Calculated properties

With vdW-DF2, we obtain for BaEuH2Cl2 (space group Imma) a bulk elastic modulus of 37 GPa.

With r2SCAN0, we obtain for Y substituting for Sr in SrV2O5 (space group P21/m) (1 in 4) (remark: doubtful) a total magnetic moment per cell of 0.000 Bohr magnetons and a largest local magnetic moment (spin contribution) of 1.267 Bohr magnetons.

Calculations on Cu incorporated on the Pd sublattice (Cu_Pd) in LaPdAl11 (space group C2/m) (substitution level 1/4) with DFT-PBEsol yield a density of states N(E) averaged over approximately E_F ± 0.4 eV of 0.444 states/eV per atom.

Calculations on Y4GaAu3 (space group Cm) with DFT-PBEsol (remark: doubtful: the cell and its end members may not have kept one structure) yield a formation energy referenced to the Cmcm phases of YGa and YAu of 24.02 meV atom⁻¹.